Computed values

## Cl_O in low-density a-InGaZnO₄ (4.75 g/cm³), where the removed O had bonds to Ga (1.88 Å), In (2.10 and 2.22 Å) and Zn (2.48 Å)
r²SCAN results
remark: a learned potential made the glass; not checked against measurements; one site in one model; may include the glass's own relaxation; in a larger cell the conduction band may take its electrons; includes a lasting rearrangement of the glass
(+/-) CTL below the CBM: -0.22 eV

## amorphous SiO2 with 4.1 OH per nm², C atom (in C6H16N, which has no bond to the surface; bonded to 2 H, N and C; one of 3 alike) of reacted NEt3 (turned into C6H16N (with H from the slab, with no bond to the surface)), coverage 0.69 per nm²
r²SCAN ΔSCF on r²SCAN+rVV10 geometries results
remark: not checked against measurements; one small patch, and a learned potential made the glass; the surface is metastable, as it has a lower form; other products may be lower
core-level C 1s binding-energy shift (relative to C bonded to 2 H, N and C in gaseous NEt3): 0.74 eV
initial-state part of the C 1s shift (relative to C bonded to 2 H, N and C in gaseous NEt3): 1.53 eV
final-state (screening) part of the C 1s shift (relative to C bonded to 2 H, N and C in gaseous NEt3): -0.79 eV